Q: What does DFT (r2SCAN) give for a-Sn0.39Zn0.35Mg0.26O1.39 (remark: a learned potential made the glass)?
A: The static relative permittivity is 13.242.

Task: estimate the DFT (r2SCAN) result for a-Zr0.75Al0.15Ta0.1O1.975 (remark: a learned potential made the glass).
Answer: static relative permittivity 19.250

Task: estimate the DFT (r2SCAN) result for a-Hf0.55Si0.37Zr0.08O2 (remark: a learned potential made the glass).
Answer: static relative permittivity 10.668

Task: estimate the DFT (r2SCAN) result for amorphous Zn60Sn23In17 oxide (remark: a learned potential made the glass).
Answer: static relative permittivity 15.095

Q: What does DFT (r2SCAN) give for a-Si0.75P0.18Al0.07O2.055 (remark: a learned potential made the glass)?
A: The static relative permittivity is 4.065.

Task: estimate the DFT (r2SCAN) result for amorphous Hf44La29Zr27 oxide (remark: a learned potential made the glass).
Answer: static relative permittivity 21.181

Task: estimate the DFT (r2SCAN) result for a-Si0.62Al0.38O1.81 (remark: a learned potential made the glass).
Answer: static relative permittivity 4.983

Q: What does DFT (r2SCAN) give for a-Si0.5Ba0.39La0.11O1.555 (remark: a learned potential made the glass)?
A: The static relative permittivity is 11.083.